Calculated properties

At the HSEsol level, a 2D form of SnSSe (space group P2/m) (2 layers thick) shows an ionization energy of 6.73 eV.